Formula & Symmetry & System & Functional & E$_{coh}$ [eV/atom] & experimental value \\
\hline
H$_{3}$OI & R3m, #160 & - & AFQMC & 2.930 & - \\
GaPSSe$_{3}$ & P1, #1 & - & AFQMC & 3.271 & - \\
CsK3SSe & R3m & - & AFQMC & 2.723 & - \\
GeN & Pnnm, #58 & - & AFQMC & 4.467 & - \\
BiSbTe2I2 & Pm & - & AFQMC & 2.488 & - \\
Be$_{2}$Na$_{2}$SbAs & P$\bar{6}$m2, #187 & superlattice, 1/1 stacking & AFQMC & 2.880 & - \\
hexagonal lithium peroxide & P6$_{3}$/mmc, #194 & - & AFQMC & 3.753 & - \\
cadmium telluride (CdTe) & - & - & AFQMC & 2.294 & cohesive energy 2.2 eV per atom \\
silver aluminium telluride (AgAlTe$_{2}$) & R$\bar{3}$m, #166 & - & AFQMC & 3.088 & - \\
ordered Rb$_{1.5}$K$_{0.5}$S & No. 115 & - & AFQMC & 2.750 & - \\
barium trisulfide (BaS$_{3}$) & P$\bar{4}$2$_{1}$m, #113 & - & AFQMC & 4.044 & - \\
chalcopyrite-type CuPN$_{2}$ & - & - & AFQMC & 4.496 & - \\
AlHI & Immm, #71 & - & AFQMC & 2.408 & - \\
SrMg2O3 & Immm & - & AFQMC & 5.135 & - \\
SnMg$_{3}$BaN$_{4}$ & Cm, #8 & - & AFQMC & 4.014 & - \\
MgB$_{2}$Se$_{2}$S$_{2}$ & Cm, #8 & - & AFQMC & 4.171 & - \\
Si2N2O & Cmc21 & - & AFQMC & 6.229 & - \\
GaHgTeI & P3m1, #156 & - & AFQMC & 2.165 & - \\
AlAuS$_{2}$ & R$\bar{3}$m, #166 & - & AFQMC & 4.186 & - \\
POF & P2$_{1}$, #4 & - & AFQMC & 4.364 & - \\
CdMgS2 & P4/mmm & - & AFQMC & 3.353 & - \\
Li$_{2}$CsCl$_{3}$ & Immm, #71 & - & AFQMC & 3.553 & - \\
cubic perovskite strontium metasilicate & - & - & AFQMC & 5.993 & - \\
cesium triiodide (CsI$_{3}$) & R$\bar{3}$m, #166 & - & AFQMC & 2.155 & - \\
ilmenite-type magnesium metagermanate & R$\bar{3}$, #148 & - & AFQMC & 5.179 & - \\
KIBr$_{2}$ & R$\bar{3}$m, #166 & - & AFQMC & 2.240 & - \\
Ge$_{3}$Si$_{5}$ & I$\bar{4}$2m, #121 & - & AFQMC & 4.454 & - \\
AlN & F-43m & - & AFQMC & 5.799 & AlN (hexagonal, P63mc): cohesive energy 5.8 eV per atom (atomization energy from thermochemical data at 298 K) \\
tellurium dioxide (TeO$_{2}$) & C2, #5 & - & AFQMC & 3.595 & TeO2 (P41212): cohesive energy 3.57 eV per atom (heats of formation) \\
magnesium bromide (MgBr$_{2}$) & R$\bar{3}$m, #166 & - & AFQMC & 3.224 & MgBr2 (P-3m1): cohesive energy 222.9 kcal/mol, or 3.222 eV per atom \\
NaHF & C2/m, #12 & - & AFQMC & 3.398 & - \\
Ga$_{2}$MgSiN$_{4}$ & Pmm2, #25 & - & AFQMC & 4.848 & - \\